Compound & Space group & Case & Method & Remark & Result \\
\hline
monoclinic Ge$_{2}$BiSb$_{3}$Te$_{8}$ & Pm & +6.75% shear strain between [100] and [010] & r2SCAN & doubtful & longest Te bond length in the first coordination shell 3.942 Å \\
Rb2MnTe2 & Ibam & -1.5% biaxial strain in the (001) plane & PBEsol & - & longest Te bond length in the first coordination shell 2.714 Å; out-of-plane strain normal to (001) 0.805 % \\
Zn3SeTe2 & Cmc21 & +4.5% biaxial strain in the (001) plane & PBE & - & longest Te bond length in the first coordination shell 2.752 Å; out-of-plane strain normal to (001) -2.199 % \\
orthorhombic InGaTe$_{2}$ & I222 & -4.5% biaxial strain in the (001) plane & PBE & - & longest Te bond length in the first coordination shell 2.830 Å; out-of-plane strain normal to (001) 4.998 % \\